First-principles data

GeAlSbSe (space group P3m1) by DFT-LDA -> lowest ω_opt(Γ) (< 0 if imaginary) 51.94 cm^-1
alpha-PbO, -3% axial strain in the [001] direction by r2SCAN+rVV10 -> lowest ω_opt(Γ) (< 0 if imaginary) 87.52 cm^-1, direction-averaged lattice contribution to the thermal conductivity at 300 K 7.929 W m⁻¹ K⁻¹, lattice thermal conductivity perpendicular to the c axis at 300 K 10.73 W m⁻¹ K⁻¹, κph ∥ c at 300 K 2.335 W m⁻¹ K⁻¹, orientation-averaged phonon thermal conductivity at 300 K for isotopically pure material 7.939 W m⁻¹ K⁻¹ [experiment: unstrained PbO (phase not stated): thermal conductivity = 2.77 W/(m K) (ceramic, 311 K, bulk density 7.98 g/cm3, not fully dense), thermal conductivity = 2.9 W/(m K) (polycrystal, 311 K), thermal conductivity = 2.77 W/(m K) (ceramic, 311 K, not fully dense, bulk density 7.98 g/cm3, high vacuum apparatus)]